First-principles data

Crystal; Case; Functional; Remark; Result
α-cristobalite SiO2(101) with 4.9 single silanols per nm²; "N atom (in C6H16HfN2; bonded to 2 C and Hf; one of 2 alike) of the adsorbed product of the step O-H* + O-Hf(NEtMe)3* → (O)2Hf(NEtMe)2* + HNEtMe (earlier: Hf(NEtMe)4 binds at O-H and loses NEtMe as HNEtMe), coverage 0.61 per nm²"; PBEsol ΔSCF on r2SCAN+rVV10 geometries; "its lab check passed, but had no case like this; the product may have lower forms"; core-level N 1s binding energy (from the vacuum level of the adsorbate-free surface, calibrated to one measured line) 403.54 eV
(0001) face of beta-Si₃N₄ bearing 6.0 NH₂ and 6.0 NH species per square nanometre; "surface N atom (bonded to 3 H and Si; donating an H bond to N, donating an H bond to O; level with the adsorbate-free surface's top heavy atom) beside reacted hexafluoroacetylacetone (enol) (split into C5HF6O2 (with no bond to the surface) and H (on N)), coverage 0.67 per nm²"; PBEsol ΔSCF on r2SCAN+rVV10 geometries; "its lab check passed, but had no case like this; other products may be lower"; "core-level N 1s binding energy (from the vacuum level of the adsorbate-free surface, calibrated to one measured line) 404.01 eV; core-level N 1s binding-energy shift (relative to the substrate's own line) 3.46 eV"
bare TiN(100) surface; "N atom (in C6H18N3Sn; bonded to 2 C and Sn) of reacted Sn(NMe2)4 (split into C6H18N3Sn (on Ti) and C2H6N (on Ti)), coverage 0.86 per nm²"; RPBE ΔSCF on r2SCAN+rVV10 geometries; "its lab check passed, but had no case like this; other products may be lower; the hole is probably overscreened in this small cell; a charge-transfer final state, so the main line may lie higher"; "core-level N 1s binding energy (from the Fermi level, calibrated to one measured line) 398.51 eV; core-level N 1s binding-energy shift (relative to the substrate's own line) 1.29 eV"
monoclinic HfO₂(1̄11) hydroxylated to 2.3 bridged and 2.3 terminal OH groups/nm²; "N atom (in C6H17HfN2O; bonded to 2 C and Hf) of the adsorbed product of the step O-Hf(NEtMe)3* + H2O → O-Hf(NEtMe)2(OH)* + HNEtMe (earlier: Hf(NEtMe)4 binds at O-H and loses NEtMe as HNEtMe), coverage 0.76 per nm²"; PBEsol ΔSCF on r2SCAN+rVV10 geometries; "its lab check passed, but had no case like this; the product may have lower forms"; core-level N 1s binding energy (from the vacuum level of the adsorbate-free surface, calibrated to one measured line) 402.81 eV
pristine Mo(110); N atom (bonded to H and 2 C, and to Mo of the surface) of intact adsorbed imidazole, coverage 0.89 per nm²; PBEsol ΔSCF on r2SCAN+rVV10 geometries; its lab check passed, but had no case like this; core-level N 1s binding energy (from the Fermi level, calibrated to one measured line) 399.89 eV
TaN(001)/a-HfO₂/TaN(001) stack with 4.8 extra O atoms per nm²; "N atom (bonded to 6 Ta at 2.15 to 2.28 Å; 4.4 Å into the electrode from the electrode's outer plane) in a stack"; PBEsol ΔSCF on r2SCAN geometries; "atoms' shifts narrowly missed their lab check; one small model of the interface; the stack has a lower, rebuilt form"; "core-level N 1s binding energy (from the Fermi level, calibrated to one measured line) 398.26 eV; core-level N 1s binding-energy shift (relative to the mean line inside the electrode) -0.04 eV; initial-state part of the N 1s shift (relative to the mean line inside the electrode) -0.04 eV; final-state (screening) part of the N 1s shift (relative to the mean line inside the electrode) 0.00 eV"
(0001) face of ruthenium with 25% of its hcp hollows filled by oxygen in a 2×2 superstructure; "N atom (bonded to 2 C and Al; one of 3 alike) of intact adsorbed Al(NMe2)3, coverage 0.99 per nm²"; PBEsol ΔSCF on r2SCAN+rVV10 geometries; its lab check passed, but had no case like this; core-level N 1s binding energy (from the Fermi level, calibrated to one measured line) 397.81 eV
SiO₂ on 4H-SiC(0001) and (000-1); "added N atom (bonded to 1 C at 1.28 Å and 1 Si at 1.67 Å with an angle of 126°; 4.2 Å into the 4H-SiC from the interface at the Si face (0001) of 4H-SiC) at a C vacancy with 3 N in place of 3 Si beside it (charge -3; 3.8 Å into the 4H-SiC from the interface at the Si face (0001) of 4H-SiC) in a stack"; HSE06 ΔSCF; "atoms' shifts narrowly missed their lab check; one small model of the interface; includes a wider rearrangement of the stack; atoms move off their sites"; core-level N 1s binding energy (from the valence band maximum of 4H-SiC, calibrated to one measured line) 393.79 eV
bare AlN(101̄0) surface; "surface N atom (bonded to 3 Al, and to Hf of the adsorbate; 0.2 Å above the adsorbate-free surface's top heavy atom) beside the adsorbed product of the step Hf(NMe2)4 → Hf(NMe2)3* + NMe2*, coverage 1.08 per nm²"; PBEsol ΔSCF on r2SCAN+rVV10 geometries; "its lab check passed, but had no case like this; the product may have lower forms"; "core-level N 1s binding energy (from the vacuum level of the adsorbate-free surface, calibrated to one measured line) 401.53 eV; core-level N 1s binding-energy shift (relative to the substrate's own line) 0.17 eV"
(OH + H)/Si(100)-(2×1) (one pair per dimer, all OH on one side of the row); "N atom (bonded to 2 C and Ta; N-C 1.45 Å, N-Ta 2.06 Å; one of 4 alike) of intact adsorbed Ta(NMe2)5, coverage 0.85 per nm²"; PBEsol ΔSCF on r2SCAN+rVV10 geometries; its lab check passed, but had no case like this; core-level N 1s binding energy (from the vacuum level of the adsorbate-free surface, calibrated to one measured line) 402.12 eV
amorphous Al2O3 with 7.2 F per nm²; N atom (bonded to 2 C and Si, and to Al of the surface) of intact adsorbed SiH3(NiPr2), coverage 0.90 per nm²; PBEsol ΔSCF on r2SCAN+rVV10 geometries; "its lab check passed, but had no case like this; one small patch, and a learned potential made the glass; the surface is metastable, as it has a lower form; a bond of the surface opens"; core-level N 1s binding energy (from the vacuum level of the adsorbate-free surface, calibrated to one measured line) 406.04 eV
bare Cu(111); "N atom (bonded to 3 C; one of 2 alike) of intact adsorbed 1,3-dimethylimidazol-2-ylidene, coverage 1.14 per nm²"; r2SCAN ΔSCF on r2SCAN+rVV10 geometries; "its lab check passed, but had no case like this; the hole is probably overscreened in this small cell"; core-level N 1s binding energy (from the Fermi level, calibrated to one measured line) 401.00 eV
TiN(001)/a-HfO₂/TiN(001) stack with 5.2 extra O atoms per nm²; "N atom (bonded to 1 Si at 1.74 Å and 3 Ti at 2.03 to 2.11 Å; bonded to the added Si; in the electrode's outer plane) at Si on Ti's site (0.9 Å outside the electrode's outer plane) in a stack"; PBEsol ΔSCF on r2SCAN geometries; "atoms' shifts narrowly missed their lab check; one small model of the interface; the stack has a lower, rebuilt form; includes a wider rearrangement of the stack; atoms move off their sites"; "core-level N 1s binding energy (from the Fermi level, calibrated to one measured line) 396.36 eV; core-level N 1s binding-energy shift (relative to the mean line inside the electrode without the defect) -1.14 eV; initial-state part of the N 1s shift (relative to the mean line inside the electrode without the defect) -1.38 eV; final-state (screening) part of the N 1s shift (relative to the mean line inside the electrode without the defect) 0.24 eV"
bare CoSi₂(111) slab whose topmost trilayer is Si–Co–Si; "N atom (bonded to 2 C and Zr, and to Si of the surface; one of 3 alike) of intact adsorbed Zr(NEtMe)4, coverage 0.91 per nm²"; RPBE ΔSCF on r2SCAN+rVV10 geometries; its lab check passed, but had no case like this; core-level N 1s binding energy (from the Fermi level, calibrated to one measured line) 398.82 eV
θ-TaN(0001), with a full layer of NH in the places of the next N; "surface N atom (bonded to 3 Ta, and to Hf of the adsorbate; level with the adsorbate-free surface's top heavy atom) beside the adsorbed product of the step N-H* + HfCl4 → N-HfCl3* + HCl, coverage 1.12 per nm²"; PBEsol ΔSCF on r2SCAN+rVV10 geometries; "its lab check passed, but had no case like this; an idealized termination; the slab is probably too thin, so it may be 0.4 eV off; the product may have lower forms"; "core-level N 1s binding energy (from the Fermi level, calibrated to one measured line) 396.05 eV; core-level N 1s binding-energy shift (relative to the substrate's own line) -2.17 eV"
hydroxylated anatase TiO2(001), with 4.7 terminal OH per nm²; "N atom (in C8H25HfN4; bonded to 2 C and Hf, and to Ti of the surface) of reacted Hf(NMe2)4 (turned into C8H25HfN4 (with H from the slab, on O and Ti)), coverage 0.78 per nm²"; HSE06 ΔSCF on r2SCAN+rVV10 geometries; "its lab check passed, but had no case like this; the real surface's full reconstruction is left out; other products may be lower"; core-level N 1s binding energy (from the vacuum level of the adsorbate-free surface, calibrated to one measured line) 403.30 eV
Ir(111), with a quarter layer of O in fcc hollows (2×2); "N atom (bonded to 2 C and Hf, and to Ir of the surface; one of 2 alike) of intact adsorbed Hf(NMe2)4, coverage 0.98 per nm²"; PBEsol ΔSCF on r2SCAN+rVV10 geometries; its lab check passed, but had no case like this; core-level N 1s binding energy (from the Fermi level, calibrated to one measured line) 398.04 eV
bare RuAl(110) surface; "N atom (in C8H24N4Ta; bonded to 2 C and Ta; N-C 1.45 to 1.46 Å, N-Ta 2.01 Å) of reacted Ta(NMe2)5 (split into C8H24N4Ta (on Al and Ru), C2H5N (on Al and Ru) and H (on Ru)), coverage 1.00 per nm²"; PBEsol ΔSCF on r2SCAN+rVV10 geometries; "its lab check passed, but had no case like this; other products may be lower"; core-level N 1s binding energy (from the Fermi level, calibrated to one measured line) 398.54 eV